DFT results

| compound | symmetry | system | method | longest distance from O to its first shell of neighbours [Å] | change in volume [%] |
|---|---|---|---|---|---|
| C22H12N2O2S | P-1, triclinic | at 3 GPa | rVV10 | 1.461 | -12.32 |
| C9H11ClN2O | P-1, triclinic | at 1.5 GPa | HSE06+D3 | 0.980 | -9.153 |